Within harmonic transition-state theory on RPBE//rev-vdW-DF2, the reaction Ni(CH2CHCH2)(Cp)* → Ni(CH2CHCH2)* + (Cp)* on Ni-terminated δ-Ni2Si(100) (axes b < a < c) precovered with 5.7 CH3 per nm² (1.05 nm² cell) (remark: the layer rearranges into a higher form than its reference, and a lower one may exist; any barrier to entering the layer is left out; no saddle, and the path may rise further; may be too fast, as any rise to the separated fragments isn't counted) is found to have a log10 γ (reaction probability per gas-phase collision with the surface, no blocking by the layer, 300 °C) of -21.3.